{"formula": "BaScP2O8", "sg": "P-3m1", "case": "Sb on the P site, 1 in 6", "xc": "HLE17", "electronic density of states near the Fermi level (within about 0.4 eV) [states/eV per atom]": 0.807}
{"formula": "Bi3SeS3", "sg": "P21/m", "xc": "TASK", "electronic density of states near the Fermi level (within about 0.4 eV) [states/eV per atom]": 0.220}
{"formula": "ScAuAg", "case": "thin (110)-oriented layer, about 7 Å thick", "xc": "hybrid DFT (HSE06)", "electronic density of states near the Fermi level (within about 0.2 eV) [states/eV per atom]": 0.524}
{"formula": "orthorhombic PtSi", "sg": "Pnma", "xc": "WC", "electronic density of states near the Fermi level (within about 0.2 eV) [states/eV per atom]": 0.228}
{"formula": "Zr2W2C3", "sg": "R-3m", "xc": "DFT-PBEsol", "formation enthalpy [eV/atom]": -0.56}
{"formula": "Ag2TeI4", "sg": "I4/m", "case": "(100) face, 12.0 Å film", "xc": "hybrid DFT (HSE06)", "calculated electronic band gap [eV]": 1.92}
{"formula": "Rb2TaSCl5", "sg": "I4mm", "case": "neutral Ta vacancy, 36-atom cell", "xc": "hybrid DFT (HSE06)", "calculated widest gap in the density of states around E_F [eV]": 2.004, "calculated electronic gap between occupied and empty levels [eV]": 2.004, "total spin magnetic moment of the cell [μB]": 1, "max. atomic spin moment m_s [μB]": 0.427}
{"formula": "ScAlGe", "sg": "Cmcm", "case": "(100) face, 3.9 Å film", "xc": "DFT (r2SCAN)", "average nearest-neighbor distance [Å]": 2.641, "z_max − z_min of the slab's atomic positions [Å]": 2.130, "smallest interatomic separation [Å]": 2.610}
{"formula": "NbNi3", "sg": "P6_3/mmc", "xc": "HSE03", "electronic density of states near the Fermi level (within about 0.2 eV) [states/eV per atom]": 0.408}
{"formula": "YPtGa4", "sg": "Cmcm", "case": "(110) face, 4.1 Å film", "xc": "DFT-PBEsol", "workfunction [eV]": 4.01}
{"formula": "CaMgSb", "sg": "I4/mmm", "case": "(100) face, 8.8 Å film", "xc": "DFT-PBEsol", "surface energy per unit area [J m⁻²]": 0.86}
{"formula": "ordered In0.25Ga0.75Se", "case": "neutral vacant Se site (site 2 of 4) in a sheet, 32-atom cell", "xc": "DFT (r2SCAN)", "remark": "doubtful", "electron affinity [eV]": 4.59}